Computed values

When monoclinic AlAgP2S6 [C2, no. 5] is calculated with hybrid DFT (HSE06), the calculated E_gap is 2.82 eV.

We ran hybrid DFT (HSE06) on rhombohedral Mo2Ta2O11 [R-3m, no. 166] and found that its calculated E_gap is 4.06 eV.

We ran hybrid DFT (HSE06) on Gd15Cu16VO48 [R3] and found that its calculated E_gap is 0.17 eV.

We ran hybrid DFT (HSE06) on rhombohedral RbPO2NH [R-3, no. 148] and found that its calculated E_gap is 6.92 eV.

We ran hybrid DFT (HSE06) on BaMn2O4 [P21/m] and found that its calculated E_gap is 3.15 eV.

We ran DFT (r2SCAN) on cubic SnAlCo2 [Fm-3m, no. 225] and found that its calculated E_gap is 0.00 eV.

We ran r2SCANh on monoclinic SnZr7Bi16O40 [Cm, no. 8] and found that its calculated E_gap is 2.50 eV.

In experiments on BaTi4O9 (Pmmn), the band gap is 3.7 eV. When BaTi4O9 [Pmmn] is calculated with DD-r2SCANH with spin-orbit coupling, the calculated E_gap is 4.95 eV.